DFT results

1. SiH on Pt(111): rev-vdW-DF2 minimum adsorbate–surface Si–Pt distance 2.30 Å, internal Si-H bond length of the adsorbate 1.49 Å